{"formula": "unimolecular decomposition of the isolated, weakly bound GeF4(OH2)⁻ complex to GeF4⁻ and H2O", "xc": "ωB97M-V//ωB97X-D3(BJ)", "remark": "not checked against measurements", "energy of dissociation at 0 K [eV]": 0.48}
{"formula": "removal of one neutral chlorine atom from gaseous PbCl3⁻ to leave PbCl2⁻", "xc": "ωB97M-V//ωB97X-D3(BJ)", "remark": "not checked against measurements", "energy of dissociation at 0 K [eV]": 4.09}
{"formula": "gas-phase dissociation MoCpMe(CO)⁻ → MoCp(CO)⁻ + CH3", "xc": "ωB97M-V//ωB97X-D3(BJ)", "remark": "not checked against measurements; a ground state's spin is unsure", "energy of dissociation at 0 K [eV]": 2.88}
{"formula": "gas-phase dissociation TiMeCl2⁻ → TiMeCl + Cl⁻", "xc": "ωB97M-V//ωB97X-D3(BJ)", "remark": "not checked against measurements", "energy of dissociation at 0 K [eV]": 2.75}
{"formula": "gas-phase dissociation GeH3(OtBu)⁺ → GeH2(OtBu) + H⁺", "xc": "ωB97M-V//ωB97X-D3(BJ)", "remark": "not checked against measurements", "energy of dissociation at 0 K [eV]": 7.87}
{"formula": "dissociation of CF3CH2CH3⁺ into CF3CH2 and CH3⁺ in the gas phase", "case": "parent molecule: 1,1,1-trifluoropropane", "xc": "ωB97M-V//ωB97X-D3(BJ)", "remark": "not checked against measurements", "energy of dissociation at 0 K [eV]": 2.23}
{"formula": "gas-phase dissociation InH3(AsH3)⁺ (in loosely held pieces) → InH2(AsH3)⁺ + H", "xc": "ωB97M-V//ωB97X-D3(BJ)", "remark": "not checked against measurements", "energy of dissociation at 0 K [eV]": 1.50}
{"formula": "gas-phase dissociation Cu(acac)(N2)⁺ → Cu(acac) + N2⁺", "case": "acac: acetylacetonato", "xc": "ωB97M-V//ωB97X-D3(BJ)", "remark": "not checked against measurements", "energy of dissociation at 0 K [eV]": 8.85}
{"formula": "formation of the Se(NH2)⁻ product ion from gas-phase Se(NH2)2⁻ by NH2 loss", "xc": "ωB97M-V//ωB97X-D3(BJ)", "remark": "not checked against measurements; the ion is at best metastable; a dipole-bound anion wouldn't show in this basis", "energy of dissociation at 0 K [eV]": 0.69}
{"formula": "gas-phase dissociation Ta(OMe)5⁺ → Ta(OMe)4⁺ + OCH3", "xc": "ωB97M-V//ωB97X-D3(BJ)", "remark": "not checked against measurements", "energy of dissociation at 0 K [eV]": 0.66}
{"formula": "gas-phase dissociation iPrOH⁺ → CH3CHOH⁺ + CH3", "case": "parent molecule: isopropanol", "xc": "ωB97M-V//ωB97X-D3(BJ)", "remark": "not checked against measurements", "energy of dissociation at 0 K [eV]": 0.44}
{"formula": "the gas-phase dissociation Sc(OH)⁻ → Sc + OH⁻", "xc": "ωB97M-V//ωB97X-D3(BJ)", "remark": "not checked against measurements", "energy of dissociation at 0 K [eV]": 3.61}
{"formula": "gas-phase dissociation ScMe2(OH)⁺ → ScMe(OH)⁺ + CH3", "xc": "ωB97M-V//ωB97X-D3(BJ)", "remark": "not checked against measurements", "energy of dissociation at 0 K [eV]": 0.79}
{"formula": "gas-phase dissociation InEtCl⁺ → InCl + C2H5⁺", "xc": "ωB97M-V//ωB97X-D3(BJ)", "remark": "not checked against measurements", "energy of dissociation at 0 K [eV]": 1.62}
{"formula": "gas-phase dissociation SnMe3(CH2Ph)⁻ → SnMe3 + CH2Ph⁻", "xc": "ωB97M-V//ωB97X-D3(BJ)", "remark": "not checked against measurements; the ion is at best metastable", "energy of dissociation at 0 K [eV]": 1.23}
{"formula": "gas-phase dissociation InMe(iPr)⁻ → InMe + iPr⁻", "xc": "ωB97M-V//ωB97X-D3(BJ)", "remark": "not checked against measurements", "energy of dissociation at 0 K [eV]": 2.27}
{"formula": "gas-phase dissociation Zr(NH2)3(NMe2)⁺ → Zr(NH2)3⁺ + NMe2", "xc": "ωB97M-V//ωB97X-D3(BJ)", "remark": "not checked against measurements", "energy of dissociation at 0 K [eV]": 2.35}
{"formula": "bond cleavage in isolated YBr2(NH2)⁻ giving YBr2 + NH2⁻", "xc": "ωB97M-V//ωB97X-D3(BJ)", "remark": "not checked against measurements", "energy of dissociation at 0 K [eV]": 4.75}
{"formula": "gas-phase dissociation AlH2Ph⁻ → AlH2⁻ + Ph", "xc": "ωB97M-V//ωB97X-D3(BJ)", "remark": "not checked against measurements", "energy of dissociation at 0 K [eV]": 3.27}
{"formula": "gas-phase dissociation ZrF4(OMe2)⁺ (in loosely held pieces) → ZrF3(OMe2)⁺ + F", "xc": "ωB97M-V//ωB97X-D3(BJ)", "remark": "not checked against measurements", "energy of dissociation at 0 K [eV]": 2.18}
{"formula": "SOF3⁺ → O⁺ + SF3 in the gas phase", "xc": "ωB97M-V//ωB97X-D3(BJ)", "remark": "not checked against measurements", "energy of dissociation at 0 K [eV]": 9.07}
{"formula": "the gas-phase dissociation AlMe(NMe2)⁺ → AlMe + NMe2⁺", "xc": "ωB97M-V//ωB97X-D3(BJ)", "remark": "not checked against measurements; a ground state's spin is unsure; the ion is taken intact, though it has a lower isomer", "energy of dissociation at 0 K [eV]": 4.93}
{"formula": "the gas-phase dissociation CoI2⁻ → CoI + I⁻", "xc": "ωB97M-V//ωB97X-D3(BJ)", "remark": "not checked against measurements", "energy of dissociation at 0 K [eV]": 2.74}
{"formula": "gas-phase dissociation Mn(O2CH)2⁺ → Mn(O2CH) + O2CH⁺ (rearranged)", "xc": "ωB97M-V//ωB97X-D3(BJ)", "remark": "not checked against measurements", "energy of dissociation at 0 K [eV]": 3.56}
{"formula": "reaction YH⁺(g) → Y⁺(g) + H(g)", "xc": "ωB97M-V//ωB97X-D3(BJ)", "remark": "not checked against measurements; a ground state's spin is unsure; spin-contaminated", "energy of dissociation at 0 K [eV]": 2.62}
{"formula": "the gas-phase dissociation B(CF3)⁻ → B⁻ + CF3", "xc": "ωB97M-V//ωB97X-D3(BJ)", "remark": "not checked against measurements", "energy of dissociation at 0 K [eV]": 4.14}
{"formula": "gas-phase dissociation GeCl3(NHtBu)⁺ → GeCl3⁺ + NHtBu", "xc": "ωB97M-V//ωB97X-D3(BJ)", "remark": "not checked against measurements; the ion is at best metastable", "energy of dissociation at 0 K [eV]": 3.08}
{"formula": "gas-phase dissociation Mo(MeCp)(CO)⁺ → Mo(MeCp)⁺ + CO", "xc": "ωB97M-V//ωB97X-D3(BJ)", "remark": "not checked against measurements; far from the other functionals", "energy of dissociation at 0 K [eV]": 1.47}
{"formula": "cleavage of free SiF3(NCO)⁺ into SiF3 and NCO with the charge remaining on SiF3", "xc": "ωB97M-V//ωB97X-D3(BJ)", "remark": "not checked against measurements", "energy of dissociation at 0 K [eV]": 2.67}
{"formula": "gas-phase dissociation SnH3(iPr)⁻ → SnH2(iPr) + H⁻", "xc": "ωB97M-V//ωB97X-D3(BJ)", "remark": "not checked against measurements; the ion is at best metastable", "energy of dissociation at 0 K [eV]": 1.90}
{"formula": "the gas-phase dissociation SnMe3(OiPr)⁺ → SnMe3 + OiPr⁺ (rearranged)", "xc": "ωB97M-V//ωB97X-D3(BJ)", "remark": "not checked against measurements", "energy of dissociation at 0 K [eV]": 0.74}
{"formula": "the gas-phase dissociation CoF2⁻ → CoF⁻ + F", "xc": "ωB97M-V//ωB97X-D3(BJ)", "remark": "not checked against measurements", "energy of dissociation at 0 K [eV]": 5.78}